First-principles data

amorphous Ga2O3, O atom (neighbours Ga at 1.88 Å (which has 4 O), Ga at 1.90 Å (4 O), Ga at 1.94 Å (4 O); 2.56 Å from the defect) at an O vacancy (charge 0; the missing O was bonded to 3 Ga; nearest metals Ga at 1.4 Å, Ga at 1.8 Å, Ga at 2.2 Å, Ga at 2.8 Å and Ga at 3.0 Å)
functional: HSE06 on r2SCAN geometries
remark: such values missed their lab check; a learned potential made the glass
NQCC C_Q for ¹⁷O: 6.59 MHz
ηQ: 0.12